With MS2, we obtain for BiRuFe$_{2}$O$_{6}$ (R3) a net spin moment of 0.16 μ_B/atom.
With rVV10, we obtain for Ti$_{2}$PdZn (P4/mmm) a mean density of states in a window of roughly ±0.4 eV centred on E$_{F}$ of 1.172 states/eV per atom.
With PBE, we obtain for orthorhombic tridymite (SiO2) (C2221) (+1.5% uniaxial strain along [010]) an energy relative to the unstrained structure of 0.849 meV atom⁻¹ and a uniaxial tensile stress (negative in compression) of 1.124 GPa.
Calculations on RuNiAl$_{2}$ (P4/mmm) (biaxial ε$_{∥}$ = -2%, (110) plane) with PET-MAD-S 1.6 (machine-learned potential) yield an energy relative to the unstrained structure of 13.22 meV atom⁻¹ and an average in-plane stress (σ$_{xx}$ + σ$_{yy}$)/2 (tensile > 0) of -8.812 GPa.
With WC, we obtain for Sc$_{3}$In$_{2}$GaN$_{6}$ (P3m1) a calculated minimum direct band gap of 1.103 eV.
With PBE, we obtain for a sheet of WMoTe4 a calculated energy band gap of 1.07 eV.
With PBE, we obtain for La2BiAlO6 (P4/mmm) a ΔH$_{f}$ of -2.29 eV/atom.
With MACE-MPA-0 (machine-learned potential), we obtain for Ge$_{7}$C (P3m1) (remark: without LO-TO splitting) a highest-frequency Γ mode without LO–TO splitting of 474 cm^-1.
Calculations on MnFe$_{2}$Co (Pmmm) ([100] axis strained uniaxially by -1.5%) with WC yield a mean density of states in a window of roughly ±0.2 eV centred on E$_{F}$ of 0.936 states/eV per atom, an average band velocity magnitude at E$_{F}$ of 2.619 10⁵ m/s, a spin polarisation of the electronic states near the Fermi level of 55.67 % and a largest local spin magnetic moment μ$_{spin}$ of 2.513 μ_B.
With HSE06@PBE, we obtain for Cd$_{8}$SSe$_{7}$ (Pm) (under +4.5% shear between [100] and [001]) a calculated energy band gap of 1.45 eV.
Calculations on Sr$_{2}$PdO$_{3}$ (Immm) (biaxial ε$_{∥}$ = +1.5%, (100) plane) with r2SCAN yield a calculated energy band gap of 0.46 eV.
Calculations on KLaRu2O6 (P4/mmm) (+2.4% uniaxial strain along [001], other dimensions held) with PBE yield an average nearest-neighbor distance of 2.138 angstrom, a minimum distance from O to its nearest neighbors of 1.919 angstrom and a maximum distance from O to its first-shell neighbors of 2.040 angstrom.
Calculations on Ge8SSe4Te3 (Pm) with LDA yield a calculated minimum direct band gap of 0.622 eV.
With r2SCANh, we obtain for rhombohedral GeBiSbTe₄ (R-3m) (at 2 GPa) a calculated minimum direct band gap of 0.597 eV. Experimentally, GeBiSbTe4 (trigonal, R-3m) at ambient pressure has a band gap of 0.2 eV.
With HSE06@PBE, we obtain for WMoO$_{6}$ (Pmn2$_{1}$) (biaxial ε$_{∥}$ = -1%, (010) plane) a calculated energy band gap of 2.83 eV.
With r2SCAN, we obtain for HfSi3C4 (P3m1) (at 20 GPa) a unit cell dimension a of 3.085 angstrom, a unit-cell edge length c of 20.75 angstrom, a ρ$_{calc}$ of 6.035 g/cm^3, an average nearest-neighbor distance of 1.882 angstrom, a minimum distance from C to its nearest neighbors of 1.822 angstrom and a maximum distance from C to its first-shell neighbors of 2.112 angstrom.
Calculations on hafnium(IV) silicate (P-42$_{1}$m) (at p = 10 GPa) with r2SCAN yield a harmonic average of the effective mass of holes over crystal directions of 2.075 m_0.
Calculations on CoNiSi$_{2}$ (P2$_{1}$) ([100] axis strained uniaxially by -1.2%) with PBEsol yield a volume per atom of 10.7 Å3/atom.
With PW91, we obtain for TaGe (P6$_{3}$/mmc) a mean density of states in a window of roughly ±0.2 eV centred on E$_{F}$ of 0.842 states/eV per atom and an average band velocity magnitude at E$_{F}$ of 3.895 10⁵ m/s.
With BLYP, we obtain for AlV$_{3}$O$_{6}$ (R3) a mean density of states in a window of roughly ±0.2 eV centred on E$_{F}$ of 0.680 states/eV per atom, a spin polarisation of the electronic states near the Fermi level of 99.94 % and a largest local spin magnetic moment μ$_{spin}$ of 1.855 μ_B.
With revTPSS, we obtain for MgCdGe$_{2}$P$_{4}$ (I-4) (+2.4% (001) biaxial strain, out-of-plane dimension fixed) an effective mass of electrons of 0.13 m_0.
Calculations on tetragonal CsAuI3 (I4/mmm) (+1.2% biaxial strain in the (100) plane) with HSE06@PBE yield a calculated minimum direct band gap of 1.235 eV. Experiment gives unstrained CsAuI3 (mixed-valence double perovskite, I4/mmm) a band gap of 1.31 eV (direct).
Calculations on zinc-blende gallium mononitride (F-43m) ([001] axis strained uniaxially by +0.75%) with PBE yield an effective mass of electrons of 0.14 m_0. Experimentally, unstrained GaN (zincblende, F-43m) has an electron mass of 0.15 m_e (band edge).
With PBE, we obtain for lead(II) zirconate (P4mm) a calculated minimum direct band gap of 2.665 eV.
Calculations on SnTi$_{2}$CGe$_{2}$ (P3m1) with PBE+SOC yield a calculated energy band gap of 0.00 eV.
Calculations on diyttrium tricarbide (I-43d) (biaxial ε$_{∥}$ = +2.25%, (001) plane) with RPBE+SOC yield a mean density of states in a window of roughly ±0.4 eV centred on E$_{F}$ of 0.364 states/eV per atom.
Calculations on argutite (germanium(IV) oxide) ([100] axis strained uniaxially by -0.8%) with WC yield a harmonic average of the effective mass of holes over crystal directions of 1.457 m_0, an energy relative to the unstrained structure of 0.193 meV atom⁻¹ and a uniaxial tensile stress (negative in compression) of -0.972 GPa.
Calculations on HfTi$_{3}$Ge$_{2}$Si$_{6}$ (P2) with MACE-MPA-0 (machine-learned potential) yield a wavenumber of the lowest-lying optical phonon at the Brillouin zone centre (negative if imaginary) of 92.43 cm^-1.
With MACE-MPA-0 (machine-learned potential), we obtain for zinc tin trioxide (Pca2$_{1}$) a Hill shear modulus of 66.54 GPa, a VRH-averaged elastic modulus E of 173.6 GPa, a ν$_{H}$ of 0.304, a longitudinal sound speed in the polycrystalline material of 5.950 km/s, a shear sound speed (polycrystalline) of 3.156 km/s and a Θ$_{D}$ (elastic) of 464.7 K.
Calculations on Co$_{3}$Au$_{3}$Sn$_{2}$ (Amm2) with r2SCAN+rVV10 yield a mean density of states in a window of roughly ±0.2 eV centred on E$_{F}$ of 0.597 states/eV per atom, a spin polarisation of the electronic states near the Fermi level of -48.11 % and a largest local spin magnetic moment μ$_{spin}$ of 1.843 μ_B.
With PET-OMat-S (machine-learned potential), we obtain for Rb$_{2}$InScSe$_{4}$ (I-42m) a ΔH$_{f}$ of -1.18 eV/atom.
With MACE-MPA-0 (machine-learned potential), we obtain for SnSi$_{4}$Ge$_{5}$ (R3m) (remark: without LO-TO splitting) a highest-frequency Γ mode without LO–TO splitting of 396 cm^-1.